Within PET-OMat-S (machine-learned potential), CrRbSe2 (R-3m) is found to have a G_VRH of 26.07 GPa, an E_Hill of 65.23 GPa, a second-order elastic constant C11 of 85.88 GPa, a second-order elastic constant C12 of 25.60 GPa, a second-order elastic constant C13 of 23.26 GPa and a second-order elastic constant C33 of 77.68 GPa. Within MACE-MPA-0 (machine-learned potential), TaNiSi (R-3m) is found to have a G_VRH of 26.63 GPa, an E_Hill of 75.96 GPa, a second-order elastic constant C11 of 187.4 GPa, a second-order elastic constant C12 of 144.5 GPa, a second-order elastic constant C13 of 168.9 GPa and a second-order elastic constant C33 of 261.5 GPa.